Simulation summary

r2SCAN+U+rVV10 gives the (110) surface of KMo2O2Cl7 (space group C2/c) (top layer O (out of OCl), then Cl (out of OCl) and Mo) an outward displacement of the outermost O atoms relative to the slab centre of 0.03 Å. r2SCAN+rVV10 predicts that the (112) surface of bismuth thiophosphate (space group Ibca) (top layer 2 S, then half a layer of S and 2 S, from the bulk band edges) has a CBM depth below vacuum of 4.72 eV. HSE06 gives the (105) surface of Ag3Ga2AlSe6 (space group I-4) (top layer Ag, then Se, Ag, GaSe, Se, GaSe, Ag, Se, Ag and AlSe, from the bulk band edges) a CBM depth below vacuum of 4.37 eV. r2SCAN with HSE06 band edges predicts that an Ag_i center in delafossite silver aluminate (space group R-3m) (in equilibrium with the phases into which the crystal would decompose) has a defect formation energy at the valence band maximum (q = +1) of 3.52 eV.